SiH4/AlN(10-10) adsorption system with a bare substrate, 1.08 intact molecules per nm² by r²SCAN+rVV10 (remark: not checked against measurements; at best metastable, as a reacted form is lower in r2SCAN+rVV10) => adsorption energy (negative if bound) -0.58 eV